Crystal; Case; Theory; Calculated widest gap near the Fermi level [eV]; Calculated gap between filled and empty levels [eV]; Net spin moment of the cell [μB]; Largest spin moment on one atom [μB]
HgGaTeI; Zn substituting for Ga in a sheet, 1 in 9; HISS; 1.474; 0.709; 1; 0.169